SiZr2TiO8 (space group Pmm2) / PBE (remark: doubtful) / reciprocal of the direction-averaged inverse hole effective mass 1.887 m_0
AlB5N4P2 (space group Cm, No. 8), at 4 GPa / rev-vdW-DF2 / longest P–X distance (X = first-shell neighbor) 1.866 Å / volume change -11.59 %
K2CuLaCl6 (space group Fm-3m, No. 225), at 2 GPa / HSE06 / computed bandgap energy 3.86 eV
CdSc2S4 (space group I-4, No. 82) / WC / cell volume per atom 25.4 Å³ per atom